Computed values

r2SCAN+rVV10 predicts that a C atom (bonded to O and 2 C) of intact adsorbed hexafluoroacetylacetone (enol) on bare Al(111) surface (coverage 0.91 per nm²) has a bond length C-O of 1.32 Å, a shortest bond length C-C of 1.34 Å, a longest bond length C-C of 1.51 Å and a height above the adsorbate-free surface's top heavy atom of 3.0 Å. r2SCAN+rVV10 predicts that a C atom (in C4CrO4; bonded to O and Cr, and to 2 Ir of the surface) of reacted Cr(CO)6 (split into C4CrO4 (on Ir), CO2 (with O from the slab, with no bond to the surface) and CO (on Ir)) on Ir(111) with a quarter monolayer of O adsorbed at fcc hollows in a (2×2) pattern (coverage 0.98 per nm²) (remark: other products may be lower) has a bond length C-O of 1.21 Å, a bond length C-Cr of 1.88 Å, a shortest bond length C-Ir (to the surface) of 2.12 Å, a longest bond length C-Ir (to the surface) of 2.53 Å and a height above the adsorbate-free surface's top heavy atom of 0.6 Å. PBEsol at r2SCAN's lattice predicts that a Sc–C defect pair (Sc_Hf–C_O) in baddeleyite-type hafnium dioxide (charge 0, at a 3-fold site of O, C1 symmetry) has a bond length C-O (at the defect) of 1.377 Å.